{"formula": "Mo(110) surface with a 1/2 ML (2×1) oxygen overlayer in threefold sites", "case": "C atom (bonded to O and 2 C; one of 2 alike) of intact adsorbed acetylacetone (enol), adsorbed at an areal density of 0.89/nm²", "xc": "r2SCAN ΔSCF on r2SCAN+rVV10 geometries", "remark": "not checked against measurements; at best metastable, as a reacted form is lower", "core-level C 1s binding-energy shift (relative to C bonded to O and 2 C in gaseous Hacac, 1.31, 1.38 and 1.49 Å from its heavy neighbours, after adding the adsorbate-free surface's work function) [eV]": -1.81, "initial-state part of the C 1s shift (relative to C bonded to O and 2 C in gaseous Hacac, 1.31, 1.38 and 1.49 Å from its heavy neighbours, after adding the adsorbate-free surface's work function) [eV]": 1.73, "final-state (screening) part of the C 1s shift (relative to C bonded to O and 2 C in gaseous Hacac, 1.31, 1.38 and 1.49 Å from its heavy neighbours, after adding the adsorbate-free surface's work function) [eV]": -3.54}